Calculated properties

[r2SCAN] In1 Nd1 Zn1 [P63/mmc]: ε_2^inter(3 eV) = 14, ε_2^inter(5 eV) = 7.7
[r2SCAN+U] F6 K1 Mn1 [P-1]: CBM effective mass = 3.60 m_0
[r2SCAN] Ca2Cu4As3P [P-4m2]: electronic DOS at the Fermi energy = 0.32 per eV per atom
[r2SCAN] LaPtZnAl2 [P4/nmm]: real part of the relative permittivity at 633 nm = -5.4, ε_2 at 633 nm = 15